First-principles data

With r2SCAN+rVV10, we obtain for monoclinic Ge(NH₂)₂F₂ [C2/m] a hole effective mass along the b axis of 0.38 m_e and a m*_h (29° off [101]) of 36 m_e. Calculations on tetragonal Cs₂YbBr₄ [I4/mmm] with r2SCAN+rVV10 yield a m* of holes parallel to the (001) plane of 45 m_e. Calculations on monoclinic ScCl₅ [P2/m] with r2SCAN+rVV10 yield a m_h* (7° from a) of 7.3 m_e, a m* of holes at 7° from the normal to (001) of 19 m_e and a hole effective mass along the b axis of 43 m_e. Calculations on orthorhombic Rb₂LiNd(BO₃)₂ [Pbcm] with r²SCAN yield a hole effective mass along the a axis of 3.3 m_e, a hole effective mass along the b axis of 10 m_e and a hole eff. mass (c direction) of 24 m_e. With r²SCAN, we obtain for monoclinic KFeVS₃ [P2₁/m] a hole effective mass along the b axis of 0.98 m_e and a hole effective mass along the a axis of 2.7 m_e. Calculations on rhombohedral La₃BiSn₄O₁₄ [R3̄m] with r²SCAN yield a m* of holes parallel to the (001) plane of 2.9 m_e and a hole eff. mass (c direction) of 3.0 m_e. Calculations on rhombohedral Ca₂BiSbO₆ [R3̄] with r²SCAN yield a m* of holes parallel to the (001) plane of 2.2 m_e and a hole eff. mass (c direction) of 1.9 m_e. With r2SCAN+rVV10, we obtain for trigonal BiPoBr [P3m1] a m* of holes parallel to the (001) plane of 0.58 m_e and a hole eff. mass (c direction) of 0.42 m_e. Calculations on Na6(AsF6)F6 [P-1] with r²SCAN yield a m*_h (3° off [011]) of 34 m_e. With r2SCAN+rVV10, we obtain for tetragonal K₂ReBr₅Cl [I4mm] a m* of holes parallel to the (001) plane of 2.3 m_e and a hole eff. mass (c direction) of 1.2 m_e. With r2SCAN+rVV10, we obtain for C23H27BrO4 [P1] a hole effective mass along the a axis of 4.4 m_e and an effective mass of holes at 20° to the b-axis of 23 m_e. Calculations on orthorhombic Li₂CuF₆ [Pnnm] with r²SCAN yield a hole eff. mass (c direction) of 11 m_e.